When an Au-on-Ga substitution (Au_{Ga}) in beta-Ga2O3 [C2/m, monoclinic] (net charge +2, at the Ga lattice position having 6 O atoms 1.94 to 2.07 Å away) is calculated with r²SCAN (remark: such values missed their lab check, which had only other elements), the initial-state chemical shift of the Ga 2p binding energy with respect to the defect-free host, averaged over 2 atoms located 3.1 Å from the center of the defect is 0.84 eV, the initial-state chemical shift of the Ga 2p binding energy with respect to the defect-free host, averaged over 2 atoms located 3.2 Å from the center of the defect is 0.88 eV, the initial-state Ga 2p core-level binding energy shift relative to the pristine crystal, averaged over 3 atoms at 3.4 Å from the defect center (lower value of 2 inequivalent site types at that distance) is 0.77 eV and the initial-state Ga 2p core-level shift (CLS, binding-energy scale) from pristine bulk for one atom in the shell 3.4 Å from the defect center, higher in value of the shell's 2 site classes is 0.85 eV.

When S on N's site next to a vacancy of Ga in wurtzite GaN [P63mc] (charge -2) is calculated with r²SCAN (remark: such values missed their lab check, which had only other elements), the initial-state chemical shift of the Ga 2p binding energy with respect to the defect-free host, averaged over 3 atoms located 2.7 Å from the center of the defect is -0.34 eV, the initial-state Ga 2p core-level shift ΔEB with respect to the perfect crystal for the atom at 3.1 Å from the defect centre is -0.98 eV, the initial-state chemical shift of the Ga 2p binding energy with respect to the defect-free host, averaged over 3 atoms located 3.2 Å from the center of the defect is -1.08 eV, the initial-state Ga 2p core-level shift ΔEB with respect to the perfect crystal for the atom at 3.3 Å from the defect centre is -1.07 eV, the initial-state chemical shift of the Ga 2p binding energy with respect to the defect-free host, averaged over 2 atoms located 3.6 Å from the center of the defect is -1.10 eV and the initial-state chemical shift of the Ga 2p binding energy with respect to the defect-free host, averaged over 2 atoms located 3.8 Å from the center of the defect is -1.12 eV.

We ran r²SCAN on an As-on-Ga antisite paired with an O-on-As substitution (As_{Ga}–O_{As}) in GaAs (q = +1) (remark: such values missed their lab check, which had only other elements; one k-point can split like atoms by about 0.3 eV) and found that its initial-state chemical shift of the Ga 2p binding energy with respect to the defect-free host, averaged over 3 atoms located 2.6 Å from the center of the defect is 0.68 eV and its initial-state Ga 2p core-level shift ΔEB with respect to the perfect crystal for the atom at 4.3 Å from the defect centre is 0.29 eV.